According to DFT (PBEsol), Ba3Fe2PbO9 (P-3m1) has an average DOS within approximately ±0.4 eV of the Fermi level of 0.292 states/eV per atom, a near-EF spin polarization of -29.62 % and a maximum local spin moment of 2.995 Bohr magnetons. At the DFT (r2SCAN) level, the magnesium selenide MgSe2 (P63/mmc) (remark: doubtful: it includes the strain energy of another functional's geometry) shows a formation energy of -0.4 eV/atom. At the SCAN+rVV10 level, intermetallic Pt2Cu (Fd-3m) shows a formation energy of 0.1 eV/atom. According to DFT (PBEsol), TaMoCN (P3m1) (P3m1 order with 12% unlike pairs) has an average volume per atom of 11 Å³ per atom. At the M06-SX level, hexagonal perovskite barium nickelate (-1% biaxial strain in the (0001) plane) shows a calculated minimum direct band gap of 3.745 eV. At the PET-OMat-S (machine-learned potential) level, the cobalt zirconium nickel silicide CoZrNi2Si4 (Pmm2) (remark: doubtful: it relaxed to a cell whose proportions differ from the given one's by over 8%; without LO-TO splitting) shows a maximum zone-center phonon frequency (no LO-TO splitting) of 398 cm^-1. According to DFT (r2SCAN), In3Ga4PAs6 (R3m) has a lattice parameter a of 4.118 Å, a lattice parameter c of 70.97 Å, a crystal density of 5.276 g/cc and a mean NN distance of 2.484 Å. According to HSE06+D3(BJ), Hf2SnSe4Te2 (C2/m) (on the lattice of Hf2TiSe4Te2) has an average DOS within approximately ±0.2 eV of the Fermi level of 0.135 states/eV per atom. According to PBEsol+SOC, intermetallic CrNi3 (Pmmm) (remark: doubtful) has a magnetic moment of 0.1 μ_B/atom. At the rMS-RPBEl level, AgNi4Sn (F-43m) shows an average volume per atom of 13 Å³ per atom. According to r2SCAN+SOC, the calcium zirconium nitride CaZrN2 (R-3m) has a formation energy of -1.8 eV/atom. At the vdW-DF2 level, ordered Ta1.75Nb0.25C (Pm) shows an average DOS within approximately ±0.4 eV of the Fermi level of 0.290 states/eV per atom.